{"compound": "Ni5SbTe2", "space_group": "I4/mmm, #139", "method": "SOGGA", "electronic density of states near the Fermi level (within about 0.2 eV) [states/eV per atom]": 0.783}
{"compound": "Mo3Nb2Ta", "space_group": "P4/mmm, #123", "method": "PBEsol", "mean atomic volume [Å³ per atom]": 16}
{"compound": "As2GaN2Sb3", "space_group": "Amm2, #38", "method": "vdW-DF-cx", "remark": "doubtful: it includes the strain energy of another functional's geometry", "formation energy from the elements [eV/atom]": 0.3}
{"compound": "K3Ag3Sb2", "space_group": "R-3m", "method": "PET-OMat-S+D3(BJ) (machine-learned potential)", "remark": "without LO-TO splitting", "highest optical phonon frequency at Γ [cm^-1]": 200}
{"compound": "C15b Cu4MgSn", "method": "PBEsol", "formation energy from the elements [eV/atom]": -0.1}
{"compound": "AuMnPt6", "space_group": "Fm-3m, #225", "method": "HISS", "remark": "not the ground state; doubtful", "incompressibility [GPa]": 222}
{"compound": "AlMoNiRu", "space_group": "F-43m, #216", "method": "r2SCAN", "crystal density [g/cc]": 8.687, "avg. NN distance r_NN [Å]": 2.599, "length of lattice vector a [Å]": 6.001, "mean bond length between the Mo site and its 8 nearest neighbours [Å]": 2.599}
{"compound": "FeGa5La", "space_group": "P4/mmm, #123", "system": "at the lattice parameters of ScFeGa5", "method": "PBEsol", "remark": "without LO-TO splitting", "highest optical phonon frequency at Γ [cm^-1]": 321}
{"compound": "Ag2MgSiTe4", "space_group": "I-42m, #121", "system": "(100) plane strained biaxially by -2%", "method": "r2SCAN", "remark": "without LO-TO splitting", "highest optical phonon frequency at Γ [cm^-1]": 352}
{"compound": "zinc metaborate", "space_group": "Cccm, #66", "method": "HSE06", "theoretical direct gap E_g,dir [eV]": 5.483}
{"compound": "Ti4IrAu", "space_group": "P4/mmm", "method": "LDA", "formation energy from the elements [eV/atom]": -0.6}
{"compound": "niobium diselenide", "space_group": "P42/mnm, #136", "system": "pressure: 2.5 GPa", "method": "BLYP", "electronic density of states near the Fermi level (within about 0.2 eV) [states/eV per atom]": 0.684}
{"compound": "GaPSi", "space_group": "R3m, #160", "method": "r2SCAN", "minimum optical phonon frequency ω_min at the Γ point (imaginary modes negative) [cm^-1]": 74.18, "mean phonon thermal conductivity κ_ph at a temperature of 300 K [W/m·K]": 57.61, "phonon thermal conductivity perpendicular to the c-axis at 300 K [W/m·K]": 63.31, "lattice thermal conductivity κ_L along c at 300 K [W/m·K]": 46.20, "κ_l,avg (300 K, no isotope scattering) [W/m·K]": 60.26}
{"compound": "Br2ClHNa4", "space_group": "P2/m, #10", "method": "PBEsol", "electron effective mass [mₑ]": 0.57}
{"compound": "AlMoTiZn", "space_group": "Pmmm, #47", "method": "optB88-vdW", "electronic density of states near the Fermi level (within about 0.2 eV) [states/eV per atom]": 0.514, "average Fermi velocity [10⁵ m/s]": 4.187}
{"compound": "Ge5S2SnTe4", "space_group": "Cm, #8", "system": "+1% uniaxial deformation along [100]", "method": "HSE06", "theoretical E_gap [eV]": 0.7}